Computed values

formula; symmetry; case; functional; mean atomic volume [Å3/atom]
Fe₂GaN₃; Imm2; under biaxial strain of +2.4% in the (100) plane; PBEsol; 10